With r²SCAN+rVV10, we obtain for C$_{14}$H$_{10}$CdN$_6$O$_6$ (space group C2/c) a nearest-neighbour bond length d(C–H) of 1.08 Å, a nearest-neighbour bond length d(O–N) of 1.23 Å, a nearest-neighbour bond length d(C–N) of 1.32 Å and a nearest-neighbour bond length d(Cd–N) of 2.39 Å. With r²SCAN+SOC, we obtain for CsSb(PO$_4$)$_2$ (space group P$\bar{3}$) a r²SCAN energy gap with spin-orbit interaction of 4.09 eV. Calculations on triclinic Na3BiO(OH)4·2H2O (space group P-1) with r²SCAN+rVV10 yield a nearest-neighbour bond length d(O–H) of 0.97 Å, a nearest-neighbour bond length d(Bi–O) of 2.08 Å and a nearest-neighbour bond length d(Na–O) of 2.27 Å. With r²SCAN+rVV10, we obtain for Ba$_2$CaPd$_3$Bi$_4$ (space group P$\bar{4}$m2) a wavelength of the reflectance dip of 560 nm and a reflectance at the dip minimum of 33 %. Calculations on ruthenium-99 Mössbauer spectra of Hf$_5$MoRu$_4$ (space group P4/mmm) with r2SCAN yield an average isomer shift relative to Ru metal of -0.10 mm/s. Calculations on Na$_3$H$_2$F (space group P$\bar{3}$m1) with r2SCAN yield a cell volume per atom of 13.1 Å3/atom. Calculations on SrCuF$_4$ (space group Cmc2$_1$) with r²SCAN shifted to the HSE06 gap yield a static refractive index n(0) of 1.51, a high-frequency dielectric constant of 2.29, a RI at 589 nm of 1.53, a birefringence Δn at long wavelengths of 0.098, an optical birefringence at 589 nm of 0.112 and an Abbe number of 46. With r2SCAN, we obtain for RaHf(PO4)2 (space group C2/m) a computed E$_g$ (direct) of 5.64 eV and a bandgap calculated with spin–orbit coupling (SOC) of 5.55 eV. With HSE06, we obtain for C$_{14}$H$_{18}$BrNO$_3$S (space group P$\bar{1}$) a computed band-gap energy of 5.03 eV. With r²SCAN+rVV10, we obtain for YBiOS2 (space group P4/nmm) a conduction-band density-of-states effective mass of 0.97 mₑ, an effective density of states in the conduction band at 300 K of 2.4e+19 cm^-3, an energy of the next conduction band above the lowest one of 0.00 eV, an effective mass of holes of 0.17 mₑ, a hole density-of-states effective mass of 1.1 mₑ and an effective valence band density of states (300 K) of 2.7e+19 cm^-3. Calculations on La2Ni4Zn5 (space group Fmmm) with r2SCAN yield an elastic modulus c$_{11}$ of 141 GPa, an elastic modulus c$_{12}$ of 64.7 GPa, an elastic modulus c$_{13}$ of 85.8 GPa, an elastic modulus c$_{22}$ of 125 GPa, an elastic modulus c$_{23}$ of 89.8 GPa and an elastic modulus c$_{33}$ of 139 GPa. Calculations on CaYCu4Si4 (space group P4/mmm) with r2SCAN yield a V$_{zz}$ at the Ca nucleus of 0.41 ×10²¹ V/m², a η$_Q$(Ca) of 0.00, a size of the Ca NMR quadrupolar coupling C$_Q$ of 0.408 MHz, a maximum calcium nuclear quadrupole resonance (NQR) frequency of 0.087 MHz, a V$_{zz}$ at the Y nucleus of 1.74 ×10²¹ V/m² and a η$_Q$(Y) of 0.00.